Formula; Space group; Case; Theory; Result
monoclinic Ca3Mg5F16; P2/c, monoclinic; (410) surface; r2SCAN+rVV10; E_surf 0.9 J/m2
monoclinic Cu2Te; C2/m, monoclinic; -; LDA; net spin moment 0.0 μB/atom
tetragonal ordered In0.5Ga0.5N; P-4m2, tetragonal; (100) surface; r²SCAN; IP 4.9 eV
cubic Mo3Pd25In4; Pm-3m, cubic; -; r²SCAN; B_0 186 GPa
rhombohedral Sb(N3)3; R-3, rhombohedral; (10-11) surface; r2SCAN+rVV10; E_surf 0.2 J/m2
cubic Tm6Ni16Zn7; Fm-3m, cubic; -; r²SCAN; heat of formation -0.4 eV atom⁻¹
cubic Pd2CuAl; Fm-3m, cubic; (110) surface; r²SCAN; vacuum work function 4.8 eV
orthorhombic NaZrNbSi2As2; Pmm2, orthorhombic; spin-unpolarized; r²SCAN; heat of formation -0.7 eV atom⁻¹